Cs<sub>5</sub>F<sub>2</sub>H<sub>3</sub> (space group C2/m, no. 12) | HSE06 (remark: doubtful) | directional harmonic mean hole mass ⟨1/m<sub>h</sub>*⟩⁻¹: 1.909 m0
B4N3P (space group Cm) | PBEsol | directional harmonic mean hole mass ⟨1/m<sub>h</sub>*⟩⁻¹: 0.309 m0 | modulus of rigidity (Hill average): 266.1 GPa | Young's modulus E in the Hill approximation: 611.2 GPa | ν<sub>VRH</sub>: 0.148 | theoretical Vickers hardness (H<sub>v</sub>, empirical model): 40.18 GPa
In<sub>2</sub>N<sub>5</sub>Sc<sub>2</sub>Y (space group R-3m, no. 166) | r2SCAN-L | directional harmonic mean hole mass ⟨1/m<sub>h</sub>*⟩⁻¹: 0.458 m0
Na<sub>3</sub>NbS<sub>2</sub>Se<sub>2</sub> (space group Fmm2, no. 42) | OFR2 | directional harmonic mean hole mass ⟨1/m<sub>h</sub>*⟩⁻¹: 0.757 m0
AgPS<sub>4</sub>Sn (space group Imma, no. 74) | r2SCAN (remark: doubtful: the gap is so narrow that the bands may be inverted) | directional harmonic mean hole mass ⟨1/m<sub>h</sub>*⟩⁻¹: 0.863 m0
BrHIY (space group R3m, no. 160) | LDA | directional harmonic mean hole mass ⟨1/m<sub>h</sub>*⟩⁻¹: 1.027 m0 | modulus of rigidity (Hill average): 21.22 GPa | Young's modulus E in the Hill approximation: 52.69 GPa | elastic stiffness coefficient c<sub>11</sub>: 106.8 GPa | elastic stiffness coefficient c<sub>12</sub>: 24.08 GPa
NaLa2TaS6 (space group R3) | r2SCAN | directional harmonic mean hole mass ⟨1/m<sub>h</sub>*⟩⁻¹: 0.766 m0 | highest zone-center phonon frequency of the computed cell: 378.3 cm-1
Ca<sub>3</sub>Ga<sub>2</sub>O<sub>6</sub> (space group I4/mmm, no. 139) | MS-PBEl | directional harmonic mean hole mass ⟨1/m<sub>h</sub>*⟩⁻¹: 1.096 m0
Br<sub>5</sub>ClN<sub>2</sub>Y<sub>4</sub> (space group Cm, no. 8) | PBEsol | directional harmonic mean hole mass ⟨1/m<sub>h</sub>*⟩⁻¹: 2.616 m0 | modulus of rigidity (Hill average): 13.05 GPa | Young's modulus E in the Hill approximation: 31.97 GPa | highest zone-center phonon frequency of the computed cell: 589.0 cm-1 | excess enthalpy over a mechanical mixture of C2/m Y<sub>2</sub>NCl<sub>3</sub> and C2/m Y<sub>2</sub>NBr<sub>3</sub>: -1.643 meV atom⁻¹ | ν<sub>VRH</sub>: 0.224
ORb (space group Immm, no. 71) | LDA | directional harmonic mean hole mass ⟨1/m<sub>h</sub>*⟩⁻¹: 2.091 m0
CdCu<sub>2</sub>Se<sub>2</sub>SiTe<sub>2</sub> (space group C2, no. 5) | PBEsol | directional harmonic mean hole mass ⟨1/m<sub>h</sub>*⟩⁻¹: 0.131 m0 | modulus of rigidity (Hill average): 24.14 GPa | Young's modulus E in the Hill approximation: 64.13 GPa | highest zone-center phonon frequency of the computed cell: 378.1 cm-1 | ν<sub>VRH</sub>: 0.329 | polycrystalline longitudinal sound velocity: 4.046 km/s
BrN<sub>3</sub>Sr (space group P2<sub>1</sub>/m, no. 11) | vdW-DF-cx (remark: doubtful) | directional harmonic mean hole mass ⟨1/m<sub>h</sub>*⟩⁻¹: 1.103 m0